DFT results

With HSE06 on r²SCAN+rVV10 geometries, we obtain for polar orthorhombic (Pca21) HfO2 with Ti on 6.25% of the cation sites ((111) film at +2% biaxial strain, one quasi-random Hf30Ti2O64 cell, uniform polarization reversal with oxygen crossing the cation planes, through Pbcm) (remark: not checked against measurements) an energy barrier to polarisation reversal, ΔE_b of 205.0 meV per formula unit.
Calculations on atomic N adsorbed on clean Ir(111) (coverage of 0.98 nm⁻²) with r²SCAN+rVV10 yield a shortest bond from adsorbate N to surface Ir of 1.94 angstrom.
With ωB97M-V/SMD//B3LYP-D4 with 12 explicit outer waters plus a DLPNO-CCSD(T) correction found without them, we obtain for the formation of the neutral complex [Pd(C3H2O4)(H2O)2] from [Pd(H2O)4]²⁺ and C3H2O4²⁻ with release of 2 H2O in aqueous solution (ligand, in any protonation state: malonate) (remark: the same calculation in ωB97M-V/SMD missed its lab check; the method's mean absolute error on like measurements is 2.3 log units; a structure keeps a stray imaginary mode) a lg K for complex formation at 25 °C of 12.9.
With DD-RSH-CAM, we obtain for Co_{i} in h-boron nitride [P63/mmc, #194] a r_min(Co–N), charge state q = +2 of 2.22 angstrom, a r_min(Co–N), charge state q = +1 of 2.26 angstrom, a r_min(Co–B), charge state q = 0 of 2.14 angstrom and a r_min(Co–B), charge state q = -1 of 1.96 angstrom.
Calculations on the gas-phase ion-pair formation e⁻ + TeH(NMe2) → Te(NMe2)⁺ + H⁻ + e⁻ with PBE0-D3(BJ)//ωB97X-D3(BJ) (remark: not checked against measurements) yield a thermochemical threshold at 0 K of 9.32 eV.
Calculations on the aqueous equilibrium [Zr(C3H2O4)(OH)2(H2O)3] + C3H4O4 ⇌ [Zr(C3H2O4)2(H2O)4] + H2O (ligand, in any protonation state: malonate) with ωB97M-V/C-PCM//B3LYP-D4 with no outer waters (remark: not checked against measurements, and ωB97M-V/SMD's mean absolute error on binding constants is 8.1 log units) yield a base-10 logarithm of the equilibrium constant at 25 °C of 3.5.
With HSE, we obtain for Te_{Si} in diamond cubic elemental silicon (charge +1, spin 1/2, about Td symmetry, nucleus: Si with 4 Si at 2.36 Å, 4.49 Å from the atom with the most spin, mean of 6 alike) (remark: probably depends on the cell's size; sensitive to the k-mesh) a Voronoi atomic spin population ρ of 0.001 electrons and a s contribution to the site's PAW-sphere spin magnetisation of 0.002 electrons.
With DD-PBE0 on HSE06 geometries, we obtain for B_{Si}–Vac_{N} in β-trisilicon tetranitride (charge +1, spin 1/2, on the N site with 3 Si at a mean 1.73 Å, about Cs symmetry, nucleus: Si with 3 N at 1.69 to 1.70 Å, with the most spin, mean of 2 alike) (remark: this charge is never the stable one; the isotropic part lacks core polarization) an isotropic ²⁹Si hyperfine parameter A_iso of -213 MHz and an axial spin-dipolar term b of the ²⁹Si A-tensor (A∥ = a_iso + 2b) of -24.5 MHz.